Calculated properties

According to HISS, a Si dangling bond (backed by two Si and one O) with added S near the interface of SiO2 on Si0.75Ge0.25(001) strained to Si (distance from interface 2 into the Si0.75Ge0.25: 0.8 Å) (remark: one site in one model; the site was built around H, so may be tight; a lower structure may be missing; the passivant also bonds to other atoms; not checked against measurements) has an Eb(S) at constant q = +1 (vs. free S atom, Eb > 0 means bound) of 3.02 eV, an Eb(S) at constant q = 0 (vs. free S atom, Eb > 0 means bound) of 2.83 eV, an Eb(S) at constant q = -1 (vs. free S atom, Eb > 0 means bound) of 3.72 eV, an energy gain upon attaching an isolated sulfur atom with the electron chemical potential at the VBM of Si0.75Ge0.25 of 3.02 eV, a S binding energy Eb (free-atom reference, positive if bound, EF at Si0.75Ge0.25 midgap) of 2.86 eV and a S binding energy relative to the gas-phase atom (positive when bound, electron chemical potential at the Si0.75Ge0.25 CBM) of 3.44 eV.
According to hybrid DFT (HSE06), a near-interface V_O–S complex for SiO2 on polar-face 4H-SiC (0.9 Å into a-SiO2 from interface 1, SiO2/4H-SiC(0001) (Si face)) (remark: one site in one model; not checked against measurements) has an Eb(S) at constant q = +1 (vs. free S atom, Eb > 0 means bound) of 3.39 eV, an Eb(S) at constant q = 0 (vs. free S atom, Eb > 0 means bound) of 3.45 eV, an energy gained on binding a free S atom with the Fermi level at the top of the 4H-SiC valence band of 2.75 eV, an E_bind(S) (isolated-atom reference, exothermic positive, EF at midgap of 4H-SiC) of 3.45 eV and a binding energy relative to an isolated S atom with the Fermi level at the conduction band minimum of 4H-SiC (positive = bound) of 3.45 eV.